formula, space group, method, unscreened Drude plasma frequency ħω_p [eV], minimum unscreened plasma energy over polarizations [eV], lowest plasmon energy [eV], plasmonic quality factor −ε1/ε2 at 633 nm, opaque-surface solar absorptance α_sol [%], luminous transmittance of a 10 nm thick film [%]
MgPd3, "Pmmn, no. 59", DFT (r2SCAN), 3.64, 2.80, 7.08, 0.21, 39, 25
NiAgSn2, "P-3m1, no. 164", DFT (r2SCAN), 6.42, 4.70, 13.18, 0.31, 32, 24